Computed values

We ran HSE06 on r2SCAN geometries on B substituting for C at the 90° C-core basal Shockley partial in SiC in P63mc, No. 186 (4H polytype, Burgers vector 1/3⟨1-100⟩, line along ⟨11-20⟩, glide plane (0001), core structure: glide set, with the double-period reconstruction, one defect per 12.3 Å of line) (remark: not checked against measurements) and found that its most stable charge state (at the core, Fermi level at mid-gap) is -1 e, its most stable charge state (in the bulk, Fermi level at mid-gap) is -1 e, its transition level above the bulk valence band (+1/0, at the core) is 1.06 eV, its transition level above the bulk valence band (0/-1, at the core) is 1.36 eV, its transition level above the bulk valence band (+1/0, in the bulk) is 0.01 eV and its transition level above the bulk valence band (0/-1, in the bulk) is 0.59 eV.

We ran HSE06 on r2SCAN geometries on S substituting for N at a c-type threading screw dislocation (TSD) in gallium nitride GaN in P63mc, No. 186 (pure screw, b = [0001] along its own line, minimum-energy core found, single defect in a cell 10.4 Å long along the line) (remark: not checked against measurements) and found that its most stable charge state (at the core, Fermi level at mid-gap) is 1 e, its most stable charge state (in the bulk, Fermi level at mid-gap) is 1 e and its transition level above the bulk valence band (+1/-1, at the core) is 2.79 eV.

When manganese on the gallium sublattice at the As-core 90° Shockley partial dislocation in gallium arsenide GaAs in F-43m, No. 216 (Burgers vector 1/6⟨112⟩, line along ⟨110⟩, glide plane (111), core structure: glide set, with the double-period reconstruction, one defect per 16.0 Å of line) is calculated with HSE06 on r2SCAN geometries (remark: not checked against measurements), the most stable charge state (at the core, Fermi level at mid-gap) is -1 e, the most stable charge state (in the bulk, Fermi level at mid-gap) is -1 e and the transition level above the bulk valence band (0/-1, in the bulk) is 0.09 eV.